CdSrH4F8 (No. 22)
functional: PBEsol
longitudinal sound velocity v_l (polycrystalline): 4.677 km s⁻¹
S-wave velocity of the polycrystalline material: 2.177 km s⁻¹
Θ_D (elastic): 325.5 K

AlGaTe5 (I-4)
functional: LDA
longitudinal sound velocity v_l (polycrystalline): 3.072 km s⁻¹
S-wave velocity of the polycrystalline material: 1.922 km s⁻¹
Θ_D (elastic): 204.9 K

Cu3NiCo3 (No. 44)
functional: PBEsol
longitudinal sound velocity v_l (polycrystalline): 5.846 km s⁻¹
S-wave velocity of the polycrystalline material: 3.064 km s⁻¹
Θ_D (elastic): 461.9 K

Be4LiNa3Sb4 (No. 107)
functional: PBEsol
longitudinal sound velocity v_l (polycrystalline): 3.778 km s⁻¹
S-wave velocity of the polycrystalline material: 2.122 km s⁻¹
Θ_D (elastic): 256.5 K

Co2IrW (No. 63)
functional: PBEsol
longitudinal sound velocity v_l (polycrystalline): 5.723 km s⁻¹
S-wave velocity of the polycrystalline material: 3.128 km s⁻¹
Θ_D (elastic): 450.2 K

Zr2VCu3 (R-3m)
functional: PBEsol
longitudinal sound velocity v_l (polycrystalline): 5.183 km s⁻¹
S-wave velocity of the polycrystalline material: 2.628 km s⁻¹
Θ_D (elastic): 355.7 K

Zn3SiGe2C3S3 (No. 157)
functional: PBEsol
longitudinal sound velocity v_l (polycrystalline): 6.914 km s⁻¹
S-wave velocity of the polycrystalline material: 4.041 km s⁻¹
Θ_D (elastic): 546.3 K

GaAl5In2P6Sb2 (No. 8)
functional: PET-OMAD-S (machine-learned potential)
longitudinal sound velocity v_l (polycrystalline): 5.324 km s⁻¹
S-wave velocity of the polycrystalline material: 2.811 km s⁻¹
Θ_D (elastic): 326.2 K

PdIr2Fe (No. 166)
functional: PBEsol
longitudinal sound velocity v_l (polycrystalline): 5.330 km s⁻¹
S-wave velocity of the polycrystalline material: 2.957 km s⁻¹
Θ_D (elastic): 412.3 K

AlCoTaLi (No. 216)
functional: PBEsol
longitudinal sound velocity v_l (polycrystalline): 5.900 km s⁻¹
S-wave velocity of the polycrystalline material: 3.509 km s⁻¹
Θ_D (elastic): 495.4 K

Ni2PdPt2Fe5 (No. 47)
functional: PBEsol
longitudinal sound velocity v_l (polycrystalline): 5.371 km s⁻¹
S-wave velocity of the polycrystalline material: 2.837 km s⁻¹
Θ_D (elastic): 407.7 K

Ti3Au3Zn3Al2Ga (P-1)
functional: PBEsol
longitudinal sound velocity v_l (polycrystalline): 4.812 km s⁻¹
S-wave velocity of the polycrystalline material: 2.584 km s⁻¹
Θ_D (elastic): 345.7 K